Computed values

H_i in an Ru(0001)/a-Al2O3/Ru(0001) stack, 3.4 Å from the electrode's outer plane at interface 1, in the amorphous Al2O3, 10.5×10¹³ per cm² by LAK (remark: one site in one model; only its sign was checked against measurements) → shift of the electron barrier (positive if the effective work function rises) -1.02 eV
F interstitial in a stack of amorphous SiO2 between two TaN(001) electrodes with 4.0 more O per nm², 1.7 Å from the electrode's outer plane at interface 1, 8.0×10¹³ per cm² by DFT (r2SCAN) (remark: one site in one model; only its sign was checked against measurements) → shift of the electron barrier (positive if the effective work function rises) 0.25 eV